DFT results

Calculations on the band of the antisymmetric Si-H stretch of SiH3 bonded to Si (2 modes per cell) at the reacting site after the step Si2H6(g) → Si2H5* + H* (at the two atoms of one dimer (bare Si and bare Ge)) on Si(001)-(2×1) slab with the remaining surface sites passivated by hydrogen (2.4 nm² cell) with PBEsol (remark: the product may have lower forms) yield an intensity-weighted average harmonic wavenumber of 2147 cm-1. With r2SCAN+rVV10, we obtain for a gain peak (mostly the antisymmetric deformation of CH3 bonded to Ga) in the infrared difference spectrum (after less before, reacting groups only, field normal to the surface, 20 cm-1 line width) of the step O-H* + GaMe3 → O-GaMe2* + CH4 on hydroxylated α-cristobalite SiO<sub>2</sub>(101) (single silanols, 4.9 OH/nm²) (1.6 nm² cell) (remark: such values missed their lab check in r2SCAN+rVV10; the product may have lower forms) an ω<sub>harm</sub> of 1449 cm-1.